First-principles data

compound & case & method & average effective coordination number of N & mean bond distance of N to its bonded neighbours [angstrom] \\
\hline
Si/C co-substituted zinc-blende AlN with cation-site Si and anion-site C fractions of 8.33% and 8.33% respectively & unstressed, disorder represented by a single Al$_{44}$Si$_{4}$C$_{4}$N$_{44}$ quasirandom cell & r²SCAN+rVV10 & 4.0 & 1.888 \\
layered hexagonal AlN co-doped with 16.7 cat% Ca and 16.7 cat% Hf, held flat & wz (0001) in-plane lattice, ε$_{∥}$ = -2%, 1 SQS, Al$_{32}$Ca$_{8}$Hf$_{8}$N$_{48}$ & r²SCAN+rVV10 & 3.0 & 1.866 \\
zinc blende AlN co-doped with 4.17% Be and 4.17% Sn on the cation sites & unstressed, disorder represented by a single Al$_{44}$Be$_{2}$Sn$_{2}$N$_{48}$ quasirandom cell & r²SCAN+rVV10 & 4.0 & 1.893 \\
zinc blende GaN co-doped with 16.7% Be and 16.7% Ge on the cation sites & unstressed, disorder represented by a single Ga$_{32}$Be$_{8}$Ge$_{8}$N$_{48}$ quasirandom cell & r²SCAN+rVV10 & 3.9 & 1.898 \\